| Formula | Case | Theory | Remark | Result |
|---|---|---|---|---|
| reduced-density amorphous InGaZnO4 (ρ = 5.53 g cm⁻³) | Ga atom (neighbours O at 1.82, 1.84 and 1.88 Å; nearest metal In at 3.09 Å; 1.93 Å from the defect) with the most spin in its sphere at an O vacancy (charge +1; the missing O was bonded to 2 In and 2 Ga; nearest metals Ga at 1.9 Å, In at 2.1 Å, Ga at 2.5 Å, In at 2.6 Å and Ga at 3.4 Å) | HSE06 on r2SCAN geometries | a learned potential made the glass; this form is never the stable one in HSE06 | s-orbital spin population in the atom's PAW sphere 0.080 electrons; np↑ − np↓ within the atomic PAW sphere 0.098 electrons; d-orbital spin population in the atom's PAW sphere 0.010 electrons |
| amorphous Ga2O3 | O atom (neighbours Ga at 1.86 Å (which has 3 O), Ga at 1.88 Å (5 O), Ga at 1.91 Å (4 O); 2.6 Å from the defect) at an O vacancy holding one H (charge 0; as H on metal; the missing O was bonded to 3 Ga; nearest metals Ga at 1.9 Å, Ga at 2.0 Å, Ga at 3.0 Å, Ga at 3.0 Å and Ga at 3.0 Å) | HSE06 on r2SCAN geometries | a learned potential made the glass; this form is never the stable one in HSE06 | s-orbital spin population in the atom's PAW sphere 0.011 electrons; np↑ − np↓ within the atomic PAW sphere 0.054 electrons |
| In-Ga-Zn oxide (amorphous, 2:1:1 metal atomic ratio) | H atom (neighbours In at 1.95 Å (which has 4 O), In at 2.03 Å (6 O); nearest O at 2.60 and 2.66 Å) at an O vacancy holding one H (charge 0; as H on metal; the missing O was bonded to 3 In and 1 Zn; nearest metals In at 1.8 Å, Zn at 2.1 Å, In at 2.2 Å, In at 2.4 Å and Ga at 3.3 Å) | r2SCAN meta-GGA | a learned potential made the glass; it may ionize in a larger cell; this form is never the stable one in HSE06 | s-orbital spin population in the atom's PAW sphere 0.060 electrons |
| amorphous ternary oxide containing gallium and zinc in a mole ratio of 5 to 1 | Zn atom (neighbours O at 1.92, 1.97, 2.03, 2.10 and 2.37 Å; nearest metal Zn at 3.00 Å; 4.25 Å from the defect) at an O vacancy holding two H (charge +1; as unbonded H and H on metal; the missing O was bonded to 3 Ga; nearest metals Ga at 1.7 Å, Ga at 2.1 Å, Ga at 2.5 Å, Ga at 3.0 Å and Ga at 3.4 Å) | r2SCAN meta-GGA | a learned potential made the glass; this form is never the stable one in HSE06 | s-orbital spin population in the atom's PAW sphere 0.001 electrons; np↑ − np↓ within the atomic PAW sphere 0.001 electrons; d-orbital spin population in the atom's PAW sphere 0.002 electrons |
| In-Ga-Zn oxide (amorphous, 1:2:1 metal atomic ratio) | H atom (neighbours Zn at 1.69 Å (which has 4 O); nearest O at 2.30 and 2.34 Å) with the most spin in its sphere at interstitial H (charge 0; as H on metal; nearest metals Zn at 1.7 Å, Zn at 2.6 Å, Ga at 2.9 Å, Ga at 3.2 Å and Zn at 3.3 Å) | r2SCAN meta-GGA | a learned potential made the glass; the structure isn't a minimum in HSE06; this form is never the stable one in HSE06 | s-orbital spin population in the atom's PAW sphere 0.247 electrons |
| amorphous In-Ga-Zn oxide (In:Ga:Zn = 1:4:1) | Ga atom (neighbours O at 1.89, 1.93, 1.98 and 2.18 Å; nearest metal Ga at 2.68 Å; 5.16 Å from the defect) with the most spin in its sphere at an O vacancy holding one H (charge 0; as H on metal; the missing O was bonded to 2 Ga; nearest metals Ga at 1.8 Å, Ga at 2.5 Å, Zn at 2.7 Å, Ga at 2.8 Å and Zn at 3.0 Å) | HSE06 on r2SCAN geometries | a learned potential made the glass; this form is never the stable one in HSE06 | s-orbital spin population in the atom's PAW sphere 0.144 electrons; np↑ − np↓ within the atomic PAW sphere 0.096 electrons; d-orbital spin population in the atom's PAW sphere 0.008 electrons |
| amorphous ternary oxide containing gallium and zinc in a mole ratio of 1 to 1 | Ga atom (neighbours O at 1.78, 1.83 and 1.87 Å; nearest metal Ga at 2.83 Å; 2.29 Å from the defect) at an O vacancy holding one H (charge 0; as H on metal; the missing O was bonded to 2 Ga and 1 Zn; nearest metals Zn at 1.9 Å, Ga at 1.9 Å, Ga at 2.3 Å, Zn at 3.3 Å and Ga at 3.3 Å) | r2SCAN meta-GGA | a learned potential made the glass; this form is never the stable one in HSE06 | s-orbital spin population in the atom's PAW sphere 0.027 electrons; np↑ − np↓ within the atomic PAW sphere 0.063 electrons; d-orbital spin population in the atom's PAW sphere 0.017 electrons |
| In-Ga-Zn oxide (amorphous, 1:3:2 metal atomic ratio) | Ga atom (neighbours O at 1.83, 1.83, 1.85 and 1.90 Å; nearest metal Ga at 2.98 Å; 3.55 Å from the defect) at interstitial H (charge 0; as H on metal; nearest metals Zn at 1.7 Å, Zn at 1.9 Å, Zn at 2.7 Å, In at 2.8 Å and Zn at 2.8 Å) | r2SCAN meta-GGA | a learned potential made the glass; this form is never the stable one in HSE06 | s-orbital spin population in the atom's PAW sphere -0.001 electrons; np↑ − np↓ within the atomic PAW sphere 0.000 electrons; d-orbital spin population in the atom's PAW sphere 0.002 electrons |